Compound; System; Method; Remark; Result
the reaction Rh(CH2CHCHCH2)(Cp)* → Rh(CH2CHCHCH2)* + (Cp)* on Rh(111) precovered with 7.6 CO per nm²; 1.57 nm² cell; harmonic transition-state theory on optB88-vdW//rev-vdW-DF2; "the same calculation in rev-vdW-DF2 missed its lab check on clean surfaces' barriers; an adsorbate's ring lies on the surface, and has nearly left its metal; may be too fast, as any rise to the separated fragments isn't counted"; "log10(k_f/s⁻¹) at 200 °C 13.0; log10(k_f/s⁻¹) at 300 °C 13.1; log10(k_f/s⁻¹) at 400 °C 13.1"
dimer-reconstructed Si(100)-(2×1) surface, each dimer atom capped by one H, after uptake of 3.4 HF nm⁻²; reaction HF(g) → HF(surface, split or whole), 1.18 nm² cell; RPBE//r2SCAN+rVV10; "r2SCAN+rVV10 missed its lab check on metals; a rebuilt layer, which a real surface needn't reach"; mean differential reaction energy over the coverage step from 2.5 per nm² to this coverage -0.74 eV